Simulation summary

Ag2InSn in P4/mmm, tetragonal by r²SCAN → N(E) within ~0.2 eV of E_F 0.317 states/eV per atom, average Fermi velocity 11.92 10⁵ m/s, free-carrier plasma energy averaged over all directions 8.489 eV, bare in-plane plasma frequency ω_p,ab 8.720 eV, Drude plasma energy ħω_p along the c axis 8.008 eV, direction-averaged ρλ 9.492 10⁻¹⁶ Ω m²
TiMoSi in P3m1 by r²SCAN → N(E) within ~0.2 eV of E_F 0.539 states/eV per atom, average Fermi velocity 3.444 10⁵ m/s, elastic stiffness c11 179.2 GPa, elastic stiffness c12 118.5 GPa, elastic stiffness c13 147.8 GPa, elastic stiffness c33 223.3 GPa
NbCo2Al in P4/mmm by SCAN → N(E) within ~0.2 eV of E_F 0.646 states/eV per atom, average Fermi velocity 4.316 10⁵ m/s
Ta3Ru2W in P4/mmm by AM05 → N(E) within ~0.2 eV of E_F 0.649 states/eV per atom
hcp Sc in P63/mmc, hexagonal by LDA → N(E) within ~0.2 eV of E_F 1.824 states/eV per atom, average Fermi velocity 2.634 10⁵ m/s
HfTaN2 in P-6m2, hexagonal, fixed HfMoN2 cell by LDA → N(E) within ~0.2 eV of E_F 0.283 states/eV per atom, average Fermi velocity 5.355 10⁵ m/s
rutile RuO2, [110] axis strained uniaxially by +2.25% by GGA-PBE → N(E) within ~0.2 eV of E_F 0.604 states/eV per atom, E_strain 6.744 meV/atom, axial stress under uniaxial loading (tensile positive) 8.659 GPa
Li in Im-3m, cubic, at 2 GPa by GGA-PBEsol → N(E) within ~0.2 eV of E_F 0.469 states/eV per atom, average Fermi velocity 8.224 10⁵ m/s, G_H 4.22 GPa, E_VRH 11.83 GPa, elastic stiffness c11 20.66 GPa, elastic stiffness c12 19.66 GPa; vs observed: Li (A2, Im-3m) at ambient pressure: C12 = 11 GPa (single crystal, 298 K, adiabatic); Li (bcc, Im-3m) at ambient pressure: Young's modulus = 11.7 GPa; Li (cubic, Im-3m) at ambient pressure: C11 = 13.5 GPa (single crystal, 298 K, adiabatic); Li (β (bcc, A2), Im-3m) at ambient pressure: shear modulus = 4.2 GPa
AsAlNP in Pmm2, orthorhombic by rSCAN → N(E) within ~0.2 eV of E_F 0.193 states/eV per atom, average Fermi velocity 6.316 10⁵ m/s
LaLiSi3 in I4mm by PBEsol+SOC → N(E) within ~0.2 eV of E_F 0.372 states/eV per atom
CuPt in P-6m2 by GGA-PBE → N(E) within ~0.2 eV of E_F 0.442 states/eV per atom, average Fermi velocity 7.280 10⁵ m/s
hcp Y in P63/mmc by BLYP → N(E) within ~0.2 eV of E_F 1.979 states/eV per atom, average Fermi velocity 2.585 10⁵ m/s, free-carrier plasma energy averaged over all directions 4.203 eV, bare in-plane plasma frequency ω_p,ab 3.551 eV, Drude plasma energy ħω_p along the c axis 5.270 eV, direction-averaged ρλ 9.503 10⁻¹⁶ Ω m²